DFT results

CdGeS2 [Pm] was studied in PBEsol (remark: doubtful), where its density of states within about 0.4 eV of the Fermi level equals 0.092 states/eV per atom.

A neutral Cu vacancy in AgCuAl [P3m1] (27-atom cell) was studied in PBE+rVV10L (remark: doubtful: the k-mesh, or the interpolation on it, may be too coarse), where its density of states within about 0.4 eV of the Fermi level equals 0.312 states/eV per atom.

Within r²SCAN, Va_Zr× in ordered Hf₀.₅Zr₀.₂₅Ti₀.₂₅N [No. 12] (32 atoms/cell) is found to have a density of states within about 0.4 eV of the Fermi level of 0.279 states/eV per atom.

Within MS2, HfZrTiN3 [P3m1] is found to have a density of states within about 0.4 eV of the Fermi level of 0.339 states/eV per atom.

Va_Li× in LiYGa₄ [No. 187] (36 atoms/cell) was studied in PBE, where its density of states within about 0.4 eV of the Fermi level equals 0.119 states/eV per atom.

Within WC, a (010)-oriented nickel monophosphide surface [No. 61] (slab thickness = 6.9 Å) is found to have a density of states within about 0.4 eV of the Fermi level of 0.471 states/eV per atom.

Within PBEsol, YScB₄ [No. 47] is found to have a density of states within about 0.4 eV of the Fermi level of 0.323 states/eV per atom and an energy of mixing from ScB2 and YB2 in the P6/mmm structure of 29.23 meV/atom.

Within r²SCAN, Sb_Se (site 1 of 3) in ordered NbSe₁.₅Te₀.₅ [No. 156] (biaxial ε∥ = +1% on (0001), 16.7% Sb) is found to have a density of states within about 0.4 eV of the Fermi level of 0.753 states/eV per atom.

Within PBEsol, ordered Hf₀.₅Ti₀.₅Si₂ [No. 12] is found to have a density of states within about 0.4 eV of the Fermi level of 0.281 states/eV per atom.

InGa₂As₂Sb [No. 156] was studied in PBEsol (remark: doubtful), where its density of states within about 0.4 eV of the Fermi level equals 0.048 states/eV per atom.

A neutral B interstitial in LaFe4Sb12 [Im-3] (34-atom cell) was studied in PBE, where its density of states within about 0.4 eV of the Fermi level equals 0.259 states/eV per atom and its spin polarisation near the Fermi level equals 9.00 %.

Hf₃As₂ [No. 12] was studied in PBE, where its density of states within about 0.4 eV of the Fermi level equals 0.572 states/eV per atom.